Formula; Symmetry; Case; Functional; Density of states within about 0.2 eV of the Fermi level [states/eV per atom]; Drude plasma energy (mean over directions) [eV]; Drude plasma energy (in the basal plane) [eV]; Drude plasma energy (along c) [eV]; Resistivity times mean free path, ρλ (mean over directions) [10⁻¹⁶ Ω m²]; Resistivity times mean free path, ρλ (in the basal plane) [10⁻¹⁶ Ω m²]
Hf3N2; R-3m; at the lattice parameters of Ti3N2; DFT-PBEsol; 0.344; 4.007; 3.503; 4.860; 15.74; 17.39